- 3R-tantalum disulfide: DFT (LDA) density of states within about 0.2 eV of the Fermi energy 0.743 states/eV per atom, mean Fermi velocity ⟨v_F⟩ 2.781 10⁵ m/s
- AuInSn (space group C2/m), (001) surface, 11.6 Å film: DFT (LDA) density of states within about 0.2 eV of the Fermi energy 0.454 states/eV per atom
- PdNi (space group No. 166): DFT-PBE density of states within about 0.2 eV of the Fermi energy 1.559 states/eV per atom, mean Fermi velocity ⟨v_F⟩ 2.623 10⁵ m/s, spin polarization around the Fermi energy -68.73 %, max. atomic spin moment m_s 0.843 μB
- hcp Ag (space group P63/mmc), (0001) surface, 19.1 Å film: LDA+SOC density of states within about 0.2 eV of the Fermi energy 0.300 states/eV per atom
- LaRu2P2(101) surface (space group No. 139), film thickness 7.5 Å: DFT-PBEsol density of states within about 0.2 eV of the Fermi energy 0.779 states/eV per atom
- WC-type tantalum arsenide: DFT-PBEsol density of states within about 0.2 eV of the Fermi energy 0.144 states/eV per atom
- TiCo2Mn(110) surface (space group No. 225), film thickness 6.0 Å: DFT (LDA) density of states within about 0.2 eV of the Fermi energy 0.973 states/eV per atom, max. atomic spin moment m_s 2.989 μB
- tin (space group No. 74): DFT-PBE density of states within about 0.2 eV of the Fermi energy 0.493 states/eV per atom, mean Fermi velocity ⟨v_F⟩ 12.39 10⁵ m/s
- CdIn(110) surface (space group No. 129), film thickness 4.5 Å: LDA (VWN) (remark: doubtful: the k-mesh, or the interpolation on it, may be too coarse) density of states within about 0.2 eV of the Fermi energy 0.696 states/eV per atom
- In (space group P63/mmc), (0001) surface, 8.1 Å film: PBEsol+SOC density of states within about 0.2 eV of the Fermi energy 0.506 states/eV per atom
- PdAgCuIn(11-20) surface (space group No. 156), film thickness 4.6 Å: PW91 (remark: doubtful) density of states within about 0.2 eV of the Fermi energy 0.602 states/eV per atom
- gallium-I(001) surface, film thickness 9.0 Å: rSCAN density of states within about 0.2 eV of the Fermi energy 0.237 states/eV per atom
- Fe2CoNiB2 (space group No. 42): DFT-PBE density of states within about 0.2 eV of the Fermi energy 0.900 states/eV per atom, spin polarization around the Fermi energy -35.69 %, max. atomic spin moment m_s 1.844 μB
- HfZrSe2Te2 (space group Pm), sheet, 2 layers: DFT-PBE density of states within about 0.2 eV of the Fermi energy 0.200 states/eV per atom
- δ-hafnium nitride(001) surface, film thickness 11.3 Å: optB88-vdW density of states within about 0.2 eV of the Fermi energy 0.318 states/eV per atom
- Mn2CoNi(110) surface (space group No. 123), film thickness 6.1 Å: DFT-PBEsol density of states within about 0.2 eV of the Fermi energy 1.163 states/eV per atom, spin polarization around the Fermi energy 26.80 %, max. atomic spin moment m_s 3.449 μB
- Cu (space group Fm-3m), (001) surface, 7.1 Å film: DFT-PBEsol density of states within about 0.2 eV of the Fermi energy 0.363 states/eV per atom
- NiAs-type chromium antimonide(10-10) surface, film thickness 3.5 Å: DFT (LDA) density of states within about 0.2 eV of the Fermi energy 1.067 states/eV per atom, max. atomic spin moment m_s 3.492 μB
- Fe2PtPd(110) surface (space group No. 47), film thickness 8.7 Å: DFT-PBE density of states within about 0.2 eV of the Fermi energy 0.896 states/eV per atom, spin polarization around the Fermi energy -59.07 %, max. atomic spin moment m_s 3.041 μB
- Ta2TiC3(10-10) surface (space group No. 164), film thickness 5.4 Å: DFT-PBE density of states within about 0.2 eV of the Fermi energy 0.634 states/eV per atom
- platinum digermanide(010) surface (space group No. 58), film thickness 6.3 Å: DFT-PBE density of states within about 0.2 eV of the Fermi energy 0.496 states/eV per atom
- Zr2CAl MAX phase: DFT-PBE density of states within about 0.2 eV of the Fermi energy 0.327 states/eV per atom
- CuZnO2 (space group No. 51): PBEsol+D3(BJ) density of states within about 0.2 eV of the Fermi energy 0.349 states/eV per atom
- Ta2NbGe6(001) surface (space group No. 21), film thickness 20.4 Å: DFT-PBE density of states within about 0.2 eV of the Fermi energy 0.571 states/eV per atom